Computed values

calcium aluminum oxide (Ca3Al2O6) (space group R-3m) by HSE06 -> net spin moment 0.0 Bohr magnetons per atom
Ti4CN (space group Imma) by r2SCAN (remark: the magnetic order is undecided) -> net spin moment 0.1 Bohr magnetons per atom
Y2Co2In (space group Cmmm) by r2SCAN -> net spin moment 0.0 Bohr magnetons per atom
silver copper tantalum sulfide (AgCu2TaS4) (space group P-42m) by r2SCAN -> net spin moment 0.0 Bohr magnetons per atom
lithium indium oxide (LiInO2) (space group I41/amd) by HSE06 -> net spin moment 0.0 Bohr magnetons per atom
ordered Cd0.75Zn0.25S (space group I-42m) by r2SCAN -> net spin moment 0.0 Bohr magnetons per atom
intermetallic PrIr3Al2 (space group P6/mmm) by r2SCAN (remark: 4f moments left out) -> net spin moment 0.0 Bohr magnetons per atom
copper aluminum sulfide (CuAl2S4) (space group Fd-3m) by r²SCAN+rVV10 -> net spin moment 0.0 Bohr magnetons per atom
indium gallium tin oxide (InGaSnO5) (space group P2/m) by HSE06 -> net spin moment 0.0 Bohr magnetons per atom
thorium iridium telluride (Th3IrTe2) (space group C2/m) by r²SCAN+rVV10 -> net spin moment 0.0 Bohr magnetons per atom
zirconium tantalum boride (ZrTaB4) (space group P6/mmm) by r2SCAN -> net spin moment 0.0 Bohr magnetons per atom
Na4TiO4 (space group P-1) by r2SCAN -> net spin moment 0.0 Bohr magnetons per atom
intermetallic YIrAl (space group P-62m) by r2SCAN -> net spin moment 0.0 Bohr magnetons per atom
intermetallic Pt2In3 (space group P-3m1) by r²SCAN+rVV10 -> net spin moment 0.0 Bohr magnetons per atom
NbTeSe (space group R3m) by r2SCAN (remark: the magnetic order is undecided) -> net spin moment 0.3 Bohr magnetons per atom
CdZnGe2P4 (space group I-4) by r²SCANh -> net spin moment 0.0 Bohr magnetons per atom